DFT results

1. hydroxylated monoclinic ZrO2(001), with 7.5 bridging OH per nm², C atom (in C4H10Al; bonded to 3 H and C; one of 2 alike) of the adsorbed product of the step O-H* + AlEt3 → O-AlEt2* + C2H6, coverage 0.93 per nm²: r2SCAN ΔSCF on r2SCAN+rVV10 geometries (remark: not checked against measurements; the product may have lower forms) ΔEB(C 1s) relative to C bound to 3 H and C in the free Al(C2H5)3 molecule -1.17 eV, initial-state effect on the C 1s BE shift relative to the C atom bonded to 3 H and C in AlEt3 vapor -0.17 eV, final-state (screening) contribution to the C 1s binding-energy shift relative to C bonded to 3 H and C in gaseous AlEt3 -1.00 eV
2. Ru(0001), with a quarter layer of O in hcp hollows (2×2), C atom (bonded to H, 2 C and Mo; one of 2 alike) of intact adsorbed Mo(C6H6)2, coverage 0.99 per nm²: r2SCAN ΔSCF on r2SCAN+rVV10 geometries (remark: not checked against measurements; partly dissociated, with a bond stretched by over 18%; at best metastable, as a reacted form is lower; a bond of the surface opens) core-level C 1s binding-energy shift (relative to C bonded to H, 2 C and Mo in gaseous Mo(C6H6)2, after adding the adsorbate-free surface's work function) -0.85 eV, initial-state part of the C 1s shift (relative to C bonded to H, 2 C and Mo in gaseous Mo(C6H6)2, after adding the adsorbate-free surface's work function) 1.49 eV, final-state (screening) part of the C 1s shift (relative to C bonded to H, 2 C and Mo in gaseous Mo(C6H6)2, after adding the adsorbate-free surface's work function) -2.34 eV
3. hydroxylated wurtzite ZnO(10-10) slab with surface densities of 3.0 terminal OH, 3.0 bridging OH and 3.0 H2O per nm², C atom (in C2H5Zn; bonded to 2 H, C and Zn) of the adsorbed product of the step O-H* + ZnEt2 → O-ZnEt* + C2H6, areal coverage of 0.75 per square nanometer: HSE06 ΔSCF on r2SCAN+rVV10 geometries (remark: not checked against measurements; the product may have lower forms) carbon 1s core-level binding energy shift relative to C with 2 H, C and Zn neighbours in gaseous diethylzinc -0.94 eV
4. a-HfO2 (6.7 OH/nm²), C atom (bonded to 3 H and O; one of 4 alike) of intact adsorbed Ti(OMe)4, areal coverage of 0.84 per square nanometer: r2SCAN ΔSCF on r2SCAN+rVV10 geometries (remark: not checked against measurements; one small patch, and a learned potential made the glass; a bond of the surface opens) core-level C 1s binding-energy shift (relative to C bonded to 3 H and O in gaseous Ti(OMe)4) -1.33 eV, initial-state part of the C 1s shift (relative to C bonded to 3 H and O in gaseous Ti(OMe)4) 0.08 eV, final-state (screening) part of the C 1s shift (relative to C bonded to 3 H and O in gaseous Ti(OMe)4) -1.41 eV
5. hydroxylated alpha-phase Al2O3 (0001) with 15.3 × 10¹⁴ bridging OH groups per cm², C atom (in C8H17Cu2N2; bonded to 2 N and C) of the adsorbed product of the step O-H* + [Cu(iPr-amd)]2 → O-Cu2(iPr-amd)* + HiPr-amd (iPr-amd = N,N'-diisopropylacetamidinato), areal coverage of 0.73 per square nanometer: r2SCAN ΔSCF on r2SCAN+rVV10 geometries (remark: not checked against measurements; the product may have lower forms; less sure, as electrons probably drifted into a level that the hole pulls down) core-level C 1s binding-energy shift (relative to C bonded to 2 N and C in gaseous [Cu(iPr-amd)]2) -0.67 eV, final-state (screening) part of the C 1s shift (relative to C bonded to 2 N and C in gaseous [Cu(iPr-amd)]2) -0.65 eV
6. SiO2/4H-SiC(11-20), C atom (bonded to 1 C at 1.56 Å and 3 Si at 1.92 to 1.95 Å; 1.7 Å from the defect's centre; 2.4 Å into the 4H-SiC from the interface) at a Si vacancy (charge +1; spin moment 1 μB; 3.8 Å into the 4H-SiC from the interface) in a stack: PBEsol ΔSCF on HSE06 geometries (remark: atoms' shifts narrowly missed their lab check; one small model of the interface; the mean of any spin-split line; atoms move off their sites) C 1s binding energy shift with respect to the average in the interior of defect-free 4H-SiC 1.11 eV
7. (101)-oriented α-cristobalite SiO2 with a single-silanol surface concentration of 4.9 × 10¹⁴ cm⁻², C atom (in C4H11O2Si; bonded to 3 H and O) of the adsorbed product of the step O-Si(nPr)(OMe)2* + H2O → O-Si(nPr)(OH)(OMe)* + MeOH (earlier: Si(nPr)(OMe)3 binds at O-H and loses OMe as MeOH), areal coverage of 0.61 per square nanometer: HSE06 ΔSCF on r2SCAN+rVV10 geometries (remark: not checked against measurements; the product may have lower forms) core-level C 1s binding-energy shift (relative to C bonded to 3 H and O in gaseous Si(nPr)(OMe)3, a mean over 3 such atoms) -0.08 eV
8. clean (111) surface of iridium, C atom (bonded to N and 2 C, and to Ir of the surface; one of 2 alike) of intact adsorbed benzotriazole, areal coverage of 0.98 per square nanometer: r2SCAN ΔSCF on r2SCAN+rVV10 geometries (remark: not checked against measurements) core-level C 1s binding-energy shift (relative to C bonded to N and 2 C in gaseous benzotriazole, a mean over 2 such atoms, after adding the adsorbate-free surface's work function) -0.63 eV, initial-state part of the C 1s shift (relative to C bonded to N and 2 C in gaseous benzotriazole, a mean over 2 such atoms, after adding the adsorbate-free surface's work function) 2.30 eV, final-state (screening) part of the C 1s shift (relative to C bonded to N and 2 C in gaseous benzotriazole, a mean over 2 such atoms, after adding the adsorbate-free surface's work function) -2.93 eV
9. (2×1)-reconstructed Si(100) surface with each dimer atom capped by one Cl, C atom (in CH2O; bonded to 2 H and O, and to Si of the surface) of reacted HCHO (inserted into a surface Si-Si bond), areal coverage of 0.85 per square nanometer: PBEsol ΔSCF on r2SCAN+rVV10 geometries (remark: not checked against measurements; other products may be lower) C 1s core-level shift with respect to gaseous HCHO (its C bound to 2 H and O) -3.72 eV
10. (2×1)-reconstructed Ge(100) surface with each dimer atom capped by one H, C atom (in C6H14N; bonded to H, N and 2 C; one of 2 alike) of the adsorbed product of the step Ge-H* + SiH3(NiPr2) → Ge-NiPr2* + SiH4, areal coverage of 0.78 per square nanometer: PBEsol ΔSCF on r2SCAN+rVV10 geometries (remark: not checked against measurements; the product may have lower forms) core-level C 1s binding-energy shift (relative to C bonded to H, N and 2 C in gaseous SiH3(NiPr2)) -1.23 eV